Computed values

Compound  Symmetry  Case  Functional  Remark  Oxygen-17 hyperfine interaction tensor eigenvalue closest to zero [MHz]  ¹⁷O HFC principal value Aii (second largest in magnitude) [MHz]  Largest-magnitude principal value of the ¹⁷O hyperfine tensor [MHz]  Core contribution to the ¹⁷O Fermi contact term [MHz]
monoclinic ZrO2  -  pair made of a Hf dopant on a Zr site and a Mg dopant on a Zr site, charge -1, spin 1/2, about C1 symmetry, nucleus: O with 1 Mg at 2.18 Å, 1 Zr at 2.20 Å and 1 Hf at 2.23 Å, with the most spin  DFT-HSE06  this charge is never the stable one  83.3  83.7  -300  109
baddeleyite-type HfO2  -  pair made of a Si dopant on a Hf site and a Ta dopant on a Hf site, charge 0, spin 1/2, about C1 symmetry, nucleus: O with 1 Si at 1.67 Å and 2 Hf at 2.11 to 2.17 Å, 1.67 Å from the atom with the most spin  DFT-HSE06  -  -41.1  -41.9  -69.4  6.62
corundum (Al2O3)  -  Cr dopant on an Al site, charge +2, spin 1/2, about C1 symmetry, nucleus: O with 3 Al at 1.88 to 2.02 Å and 1 Cr at 1.96 Å, 1.96 Å from the atom with the most spin  DFT-HSE06  -  0.11  7.31  -9.56  -0.40
ZrHfO4  No. 7  Sb dopant on a Hf site, polar orthorhombic phase, Hf and Zr in alternate (001) planes, charge 0, spin 1/2, about C1 symmetry, nucleus: O with 1 Hf at 2.06 Å, 1 Sb at 2.08 Å and 1 Zr at 2.19 Å, 2.08 Å from the atom with the most spin  DFT-HSE06  this charge is never the stable one  -27.5  -27.8  -61.0  8.69
rutile GeO2  P42/mnm  As on Ge's site, charge 0, spin 1/2, about D2h symmetry, nucleus: O with 2 Ge at 1.87 Å and 1 As at 1.95 Å, 1.95 Å from the atom with the most spin, mean of 2 alike  DFT-HSE06  this charge is never the stable one  -104  -105  -138  7.02